Sn2OF2 in C2/m, +0.5% biaxial strain in the (001) plane / DFT-LDA (remark: doubtful: the k-points may have missed a band edge, or a crossing of bands) / computed band gap: 2.42 eV
Be₅Sc in P6/mmm, ε_biax = -1% in the (0001) plane / r2SCAN meta-GGA / strain normal to the (0001) plane: 0.361 %
SnGe2Si3N8 in Pm, -2% uniaxial strain along [010] / DFT (PBE) / longest distance from Sn to its first shell of neighbours: 2.026 Å / mean transverse strain: 0.324 %
Pb₂Hf₂N₃F₃ in Pmmm / DFT (PBE) / volume: 15.2 Å³ per atom